{"formula": "trigonal Ba3CaRh2O9", "sg": "P-3m1", "xc": "r²SCAN", "near-Fermi-level density of states (DOS, window half-width ≈ 0.4 eV) [states/eV per atom]": 0.306, "spin polarization near EF [%]": -84.08, "largest single-site spin moment (m_max) [μ_B]": 0.985}
{"formula": "tetragonal Ca2RhIn8", "sg": "P4/mmm", "case": "neutral vacancy on the indium sublattice (VIn) (site 3 of 3), supercell of 33 atoms", "xc": "HSE", "near-Fermi-level density of states (DOS, window half-width ≈ 0.4 eV) [states/eV per atom]": 0.351}
{"formula": "trigonal HfZr3Al2C2", "sg": "P3m1", "xc": "LDA", "near-Fermi-level density of states (DOS, window half-width ≈ 0.4 eV) [states/eV per atom]": 0.392}
{"formula": "hexagonal MgPdGa", "sg": "P-6m2", "case": "neutral gallium-on-palladium antisite defect (GaPd), supercell of 36 atoms", "xc": "OFR2", "near-Fermi-level density of states (DOS, window half-width ≈ 0.4 eV) [states/eV per atom]": 0.329}
{"formula": "trigonal ordered Sc4.5Al1.5N", "sg": "P-3m1", "case": "neutral vacancy on the scandium sublattice (VSc) (13-fold site), supercell of 28 atoms", "xc": "AM05", "near-Fermi-level density of states (DOS, window half-width ≈ 0.4 eV) [states/eV per atom]": 0.730}
{"formula": "tetragonal YCu2O4", "sg": "I4_1/a", "xc": "HLE17", "near-Fermi-level density of states (DOS, window half-width ≈ 0.4 eV) [states/eV per atom]": 0.260, "spin polarization near EF [%]": 69.14, "largest single-site spin moment (m_max) [μ_B]": 0.275}
{"formula": "tetragonal PdZnIn4", "sg": "P4/mmm", "case": "substitutional thallium impurity at the indium site (TlIn), site fraction 1/16", "xc": "SCAN+rVV10", "near-Fermi-level density of states (DOS, window half-width ≈ 0.4 eV) [states/eV per atom]": 0.318}
{"formula": "B2 MnPd", "sg": "Pm-3m", "case": "substitutional lithium impurity at the palladium site (LiPd), site fraction 1/16", "xc": "GGA-PBEsol", "near-Fermi-level density of states (DOS, window half-width ≈ 0.4 eV) [states/eV per atom]": 0.650, "net magnetic moment of the simulation cell (spin only) [μ_B]": 0.000, "largest single-site spin moment (m_max) [μ_B]": 3.851}
{"formula": "tetragonal CaLaIr4As4", "sg": "P4/mmm", "xc": "r²SCAN", "near-Fermi-level density of states (DOS, window half-width ≈ 0.4 eV) [states/eV per atom]": 0.444}
{"formula": "tetragonal Sc3RhGa2", "sg": "P4/mmm", "case": "neutral vacancy on the gallium sublattice (VGa), supercell of 24 atoms", "xc": "SOGGA", "near-Fermi-level density of states (DOS, window half-width ≈ 0.4 eV) [states/eV per atom]": 0.563}
{"formula": "B2 RuAl", "sg": "Pm-3m", "xc": "r²SCAN+SOC", "near-Fermi-level density of states (DOS, window half-width ≈ 0.4 eV) [states/eV per atom]": 0.721}
{"formula": "hexagonal Sc4ZnN3", "sg": "P6_3/mmc", "xc": "LDA", "near-Fermi-level density of states (DOS, window half-width ≈ 0.4 eV) [states/eV per atom]": 0.417}
{"formula": "WMo3Cu2Al10", "sg": "Cmmm", "case": "neutral Cu vacancy, 32-atom cell", "xc": "vdW-DF3-opt2", "near-Fermi-level density of states (DOS, window half-width ≈ 0.4 eV) [states/eV per atom]": 0.205}
{"formula": "orthorhombic MnSnSb2O8", "sg": "Cmmm", "case": "neutral oxygen interstitial (O_i), supercell of 24 atoms", "xc": "PBEsol+U", "remark": "not the ground state", "near-Fermi-level density of states (DOS, window half-width ≈ 0.4 eV) [states/eV per atom]": 0.113, "spin polarization near EF [%]": 91.07, "net magnetic moment of the simulation cell (spin only) [μ_B]": 9.974, "largest single-site spin moment (m_max) [μ_B]": 4.581}
{"formula": "trigonal HfTaS2Se2", "sg": "P-3m1", "case": "substitutional tellurium impurity at the selenium site (TeSe), site fraction 1/8", "xc": "rVV10", "near-Fermi-level density of states (DOS, window half-width ≈ 0.4 eV) [states/eV per atom]": 0.365}
{"formula": "triclinic Co5Ag3", "sg": "P1", "case": "substitutional cadmium impurity at the silver site (CdAg) (next to 6 Ag and 6 Co), site fraction 1/12", "xc": "r²SCAN", "near-Fermi-level density of states (DOS, window half-width ≈ 0.4 eV) [states/eV per atom]": 0.708, "spin polarization near EF [%]": -63.50, "net magnetic moment of the simulation cell (spin only) [μ_B]": 36.6, "largest single-site spin moment (m_max) [μ_B]": 1.960}